{"compound": "CoTi4(PO4)6", "space_group": "R-3", "method": "r2SCAN+U", "remark": "the magnetic order is undecided", "magnetic moment per atom [Bohr magnetons per atom]": 0.09}
{"compound": "Zn4SeS3", "space_group": "P-43m", "method": "r2SCAN meta-GGA", "formation energy per atom [eV atom⁻¹]": -0.94}
{"compound": "Li2Zr4O3", "space_group": "R-3m", "method": "r2SCAN, with faces that a learned potential relaxed and DFT didn't", "5 nm particle formation energy from slabs optimized with a machine learning potential rather than DFT [eV atom⁻¹]": -1.775}
{"compound": "Hf2TiCo2Hg2", "space_group": "I4/mmm", "method": "r2SCAN meta-GGA", "largest site-resolved magnetic moment [Bohr magnetons]": 1.34, "saturation magnetisation μ_0M_s [T]": 0.20, "abs(P(EF)) [%]": 26, "lowest energy among non-FM spin configurations, referenced to FM [meV per magnetic atom]": 12}
{"compound": "Ta6B4C5", "space_group": "C2/m", "system": "no spin", "method": "r2SCAN meta-GGA", "volume per atom [Å³/atom]": 10.2}
{"compound": "AgCuMgSiTe4", "space_group": "Pc", "method": "r2SCAN+rVV10", "volume per atom [Å³/atom]": 29.0}
{"compound": "RbGaH3", "space_group": "P-1", "method": "r2SCAN meta-GGA", "volume per atom [Å³/atom]": 18.1}
{"compound": "Ac3AlO6", "space_group": "Cmc21", "method": "HSE06 hybrid DFT", "volume per atom [Å³/atom]": 17.0}
{"compound": "ordered K0.5Li0.5CuSi2O5F", "space_group": "C2/m", "method": "r2SCAN+U", "ρ [g/cm^3]": 3.39}
{"compound": "Ti3BO", "space_group": "Pmn21", "method": "DFT (PBEsol)", "G [GPa]": 128, "Young's modulus [GPa]": 314}
{"compound": "BiCuO2", "space_group": "P21/m", "method": "r2SCAN meta-GGA", "absolute CBM offset between spin channels [eV]": 0.00, "energy separation to the next conduction band at the CBM [eV]": 1.59, "smallest separation ΔE_min to the next band for near-edge hole states [eV]": 0.24, "hole effective mass in the lightest direction [mₑ]": 1.09, "effective hole mass mh* along the direction of largest mass [mₑ]": 6.70, "energy separation between the VBM and the opposite-spin valence band edge [eV]": 0.00}
{"compound": "LiCu5Mg3Zn4Al4Se16", "space_group": "P1", "system": "neutral missing zinc atom", "method": "r2SCAN meta-GGA", "net moment change per monovacancy (ΔM_vac) [Bohr magnetons]": 0.97}